Computed values

Na2NiH4 [I4/mmm] by r2SCAN -> minimum optical phonon frequency ω_min at the Γ point (imaginary modes negative) 169.1 1/cm